Calculated properties

BiPdSbO6 in P-31c was studied in r2SCAN, where its bulk modulus equals 145 GPa.